Simulation summary

compound  symmetry  theory  result
YRu2RhSi2  Cmmm  PET-OMat-S (machine-learned potential)  shear modulus (VRH average) 91.76 GPa; Young's modulus (Voigt–Reuss–Hill average) 235.1 GPa
InGaSe2  R3m  PBEsol+D3(BJ)  formation enthalpy -0.46 eV atom⁻¹